DFT results

monoclinic Sr₂Zn₂As₃ [C2/m, no. 12], (100) surface plane by r²SCAN -> γ_surf 0.72 J/m^2
orthorhombic La₃Mg₂Ag₃In [Amm2, no. 38], (102) surface plane by r²SCAN -> γ_surf 0.90 J/m^2
Ba2YGaTe5 [Cmc21], (112) surface by r2SCAN+rVV10 -> γ_surf 0.58 J/m^2
hexagonal Sb2Te [P-3m1], (01-11) surface by r2SCAN+rVV10 -> γ_surf 0.47 J/m^2